Simulation summary

- Pb7Sn2 in P-31m: LAK density of states within about 0.4 eV of the Fermi energy 0.501 states/eV per atom